S1 Se1 Sn3 Te1 (C2, monoclinic) / N12 (remark: doubtful: the cell and its end members may not have kept one structure) / energy of mixing ΔE_mix (reference states: Sn3SeTe2 and Sn3SeS2, both in space group Immm) 16.75 meV atom⁻¹